[HSE] tetragonal NaTe₄Tl₃ (I422, tetragonal): cell volume per atom = 33.2 Å^3/atom